{"formula": "CdIn2PbO6", "sg": "R3", "xc": "DFT (LDA)", "mean atomic volume [Å^3/atom]": 12.9}
{"formula": "cubic CsK2Sb", "case": "under biaxial strain of -1% in the (001) plane", "xc": "DFT-PBEsol", "strain energy [meV atom⁻¹]": 0.622, "average in-plane stress (σ_xx + σ_yy)/2 (tensile > 0) [GPa]": -0.239}
{"formula": "Li2ZnSiS2Te2", "sg": "C2", "xc": "DFT-HSE06", "mean atomic volume [Å^3/atom]": 23.4}
{"formula": "CdSnP2 chalcopyrite", "case": "+1.5% shear, axes [110] and [001]", "xc": "DFT-HSE06", "remark": "without LO-TO splitting", "highest optical phonon frequency at Γ [cm-1]": 353}
{"formula": "Li5NBr2", "sg": "Immm", "case": "+1.12% shear strain between [010] and [100]", "xc": "DFT-PBEsol", "remark": "without LO-TO splitting", "highest optical phonon frequency at Γ [cm-1]": 661}
{"formula": "K2NbO3F", "sg": "I4mm", "xc": "DFT-PBEsol", "heat of formation [eV per atom]": -2.64}
{"formula": "Sn2PbSi5", "sg": "P-42m", "xc": "DFT-HSE06", "remark": "without LO-TO splitting", "highest optical phonon frequency at Γ [cm-1]": 435}
{"formula": "MgYAg2", "sg": "P4/mmm", "xc": "DFT-HSE06", "calculated bandgap [eV]": 0.00}
{"formula": "CdGaSbTe", "sg": "Cm", "xc": "DFT-PBEsol", "mean atomic volume [Å^3/atom]": 31.2}
{"formula": "MgCN2", "sg": "P6_3/mmc", "xc": "DFT-HSE06", "calculated E_g (direct) [eV]": 5.410}
{"formula": "TiPtHg", "sg": "P4/nmm", "case": "+3.6% shear, axes [100] and [001]", "xc": "DFT-r2SCAN", "average nearest-neighbor distance ⟨d_NN⟩ [angstrom]": 2.730, "shortest Pt–neighbor distance in the first coordination shell [angstrom]": 2.615, "longest Pt bond length in the first coordination shell [angstrom]": 2.970}
{"formula": "Sr3CaSiGeO8", "sg": "C2", "xc": "MACE-MPA-0 (machine-learned potential)", "modulus of rigidity (Hill average) [GPa]": 33.23, "Hill Young's modulus E_H [GPa]": 87.57, "highest Γ-point phonon frequency of the simulation cell [cm-1]": 851.7, "formation energy referenced to the F222 phases of Sr4SiGeO8 and Ca4SiGeO8 [meV atom⁻¹]": 9.742, "polycrystalline Poisson's ratio ν (Hill average)": 0.318, "polycrystalline longitudinal sound velocity [km/s]": 5.555}
{"formula": "AlB2", "sg": "P6/mmm", "case": "-1% uniaxial strain along [0001]", "xc": "OFR2", "average DOS within approximately ±0.2 eV of the Fermi level [states/eV per atom]": 0.121, "strain energy [meV atom⁻¹]": 1.304, "uniaxial stress (tension positive) [GPa]": -4.628}
{"formula": "YAgSSe", "sg": "Cmm2", "xc": "DFT-HSE06", "calculated E_g (direct) [eV]": 1.876}
{"formula": "TaIrSi2", "sg": "Pmc21", "xc": "PET-OMat-S (machine-learned potential)", "remark": "without LO-TO splitting", "highest optical phonon frequency at Γ [cm-1]": 460}
{"formula": "LaZnSi", "sg": "P-6m2", "case": "+2% biaxial strain in the (0001) plane", "xc": "r2SCAN+rVV10", "mean atomic volume [Å^3/atom]": 23.0}
{"formula": "HfZr2C", "sg": "Cmmm", "xc": "DFT-PBEsol", "average DOS within approximately ±0.2 eV of the Fermi level [states/eV per atom]": 0.600, "Fermi-surface average of v_F [10⁵ m/s]": 3.949, "directionally averaged bare plasma frequency [eV]": 4.037, "bulk resistivity × MFP, directional mean [10⁻¹⁶ Ω m²]": 14.28}
{"formula": "rhombohedral V2O3", "xc": "DFT (LDA)", "average DOS within approximately ±0.2 eV of the Fermi level [states/eV per atom]": 0.715, "spin polarization near the Fermi level [%]": 56.29, "maximum local spin moment [Bohr magnetons]": 1.288, "experiment": "ordered moment = 1.2 μB (for V)"}
{"formula": "RbK2P", "sg": "Fm-3m", "xc": "DFT-r2SCAN", "heat of formation [eV per atom]": -0.31}
{"formula": "SrNi2Cu3", "sg": "P6/mmm", "case": "fixed SrNi2Zn3 cell", "xc": "DFT-r2SCAN", "average nearest-neighbor distance ⟨d_NN⟩ [angstrom]": 2.591, "average nearest-neighbor distance at the 8-coordinate Cu site [angstrom]": 2.599}
{"formula": "CaInO2Cl", "sg": "C2/m", "xc": "revM11", "calculated E_g (direct) [eV]": 10.02}
{"formula": "Cd4HgTe5", "sg": "I-4", "xc": "PET-OMAD-S (machine-learned potential)", "C44 [GPa]": 18.67, "polycrystalline Poisson's ratio ν (Hill average)": 0.357, "polycrystalline longitudinal sound velocity [km/s]": 3.035, "polycrystalline shear wave velocity [km/s]": 1.431, "elastic Debye temperature θ_D [K]": 147.6}
{"formula": "MgZnO2", "sg": "P-4m2", "xc": "rigid-ion Morse (force field)", "mean atomic volume [Å^3/atom]": 11.9}
{"formula": "SnGeSi6", "sg": "Pmm2", "xc": "SevenNet-0 (machine-learned potential)", "mean atomic volume [Å^3/atom]": 22.2}